Computed values

RPBE//rev-vdW-DF2 gives the reaction C2H5* + O* → CH3CH* + OH* on Ir(111) (remark: not checked against measurements) a reaction energy (each species adsorbed separately) of 0.19 eV. RPBE//rev-vdW-DF2 predicts that the reaction CH2C(C)C(C)CHO* + O* → CH2C(C)C(C)CO* + OH* on Ru(0001) (remark: not checked against measurements) has a reaction energy (each species adsorbed separately) of 0.62 eV. optB88-vdW//rev-vdW-DF2 gives the reaction Ru(dmbd)(CO)2* → Ru(CO)2* + dmbd* on Al-terminated RuAl(100) (dmbd: 2,3-dimethylbutadiene) (remark: this method puts whole depositions too far uphill) a reaction energy (each species adsorbed separately) of -0.83 eV. optB88-vdW//rev-vdW-DF2 predicts that the reaction Ti(NH)I4* → Ti(NH)I3* + I* on N/Ti-terminated TiN(100) (remark: this method puts whole depositions too far uphill) has a reaction energy (each species adsorbed separately) of -1.12 eV. rev-vdW-DF2//r2SCAN+rVV10 predicts that the reaction O-Hf(C5H5)(NMe2)2* + iPrOH → O-Hf(C5H5)(NMe2)(OiPr)* + HNMe2 (co-reactant's ligand exchange; following O-H* + HfCp(NMe2)3 → O-Hf(C5H5)(NMe2)2* + HNMe2; the grafted Hf is bonded to one O of the surface) on hydroxylated α-cristobalite SiO2(101) with 4.9 single silanols per nm² (surface cell area 1.63 nm²) (remark: not checked against measurements; other bonds change too) has a reaction energy (from the separated reactants to the separated products) of -0.81 eV, a reaction energy (from the separated reactants to the adsorbed products, before desorption) of -1.11 eV and a desorption energy of the gaseous product of 0.30 eV. r2SCAN+rVV10 gives the reaction iPrOH → C3H7O* + H* (by C-H scission; iPrOH = isopropanol) on clean Cu(111) (0.88 nm² surface unit cell) (remark: not checked against measurements) a reaction energy (from the separated reactants to the adsorbed products, with the surface annealed) of 0.12 eV. r2SCAN+rVV10//rev-vdW-DF2 gives BF2* → BF* + F* on Rh(211) (remark: not checked against measurements; the slab's lower magnetic state isn't used) a reaction energy (each species adsorbed separately) of -0.18 eV. HSE06-D3(BJ)//r2SCAN+rVV10 gives the reaction [C5H7O2]* + HfCl4 → Cl* + [C5H7O2]HfCl3* at a full inhibitor layer of acetylacetone (enol) (bound by Hacac + OH* → C5H7O2* + H2O; 2.8 per nm²) on wurtzite CoO(0001) with 5.7 bridging OH per nm² (a model of cobalt's native oxide) (1.40 nm² cell) (remark: not checked against measurements; other bonds change too) a reaction energy (from the separated reactants to the adsorbed products) of -2.82 eV.